Calculated properties

Within r²SCAN, rhombohedral KBrO3 in R3m is found to have a density ρ of 3.28 g cm⁻³, an energy above the lowest-energy combination of other phases of 145 meV per atom and an E_coh per atom of 2.81 eV/atom. Experiment gives it a density of 3.27 g/cm³ (291 K).
cubic Y5Th3Rh8 in Pm-3m was studied in r2SCAN+rVV10, where its density ρ equals 9.80 g cm⁻³, its energy above the lowest-energy combination of other phases equals 86 meV per atom, its E_coh per atom equals 6.29 eV/atom and its Fermi-level density of states equals 0.54 per eV per atom.
Within r²SCAN, ScAu2Sn in Fm-3m is found to have a density ρ of 11.81 g cm⁻³, an energy above the lowest-energy combination of other phases of 108 meV per atom, an E_coh per atom of 4.11 eV/atom and a Fermi-level density of states of 0.33 per eV per atom.
Within r²SCAN, HfNbC2 in P4/mmm is found to have a density ρ of 10.38 g cm⁻³, an energy above the lowest-energy combination of other phases of 16 meV per atom, an E_coh per atom of 7.87 eV/atom and a Fermi-level density of states of 0.29 per eV per atom.